Computed values

| Compound | Space group | measured | Theory | Result |
|---|---|---|---|---|
| AlAsO<sub>4</sub> | P2<sub>1</sub>/c | AlAsO4 (P3121): formation enthalpy -1431.1 kJ/mol, or -2.4721 eV/atom (298.15 K) | DFT-PBE | formation energy -1.91 eV/atom |
| Ga<sub>2</sub>BeS<sub>4</sub> | I-42m | - | DD-RSH-CAM with spin-orbit coupling | calculated band gap 3.97 eV |